Simulation summary

When Ge$_4$Ni$_3$PtTi$_4$ (space group P-43m) is calculated with DFT (r2SCAN), the transverse acoustic velocity v$_T$ in polycrystalline form is 3.338 km/s and the Debye temperature Θ$_D$ from the average sound velocity is 443.7 K. We ran DFT-PBEsol on CoPt2Pd2 (space group I4/mmm) and found that its transverse acoustic velocity v$_T$ in polycrystalline form is 2.437 km/s and its Debye temperature Θ$_D$ from the average sound velocity is 337.3 K. When ordered AlAs$_{0.5}$Sb$_{0.5}$ (space group P3m1) is calculated with DFT-PBEsol, the transverse acoustic velocity v$_T$ in polycrystalline form is 2.818 km/s and the Debye temperature Θ$_D$ from the average sound velocity is 315.8 K. We ran PET-OMat-S (machine-learned potential) on Cs$_2$Se$_2$SnTe$_2$Zn (space group C2) and found that its transverse acoustic velocity v$_T$ in polycrystalline form is 1.185 km/s and its Debye temperature Θ$_D$ from the average sound velocity is 117.7 K.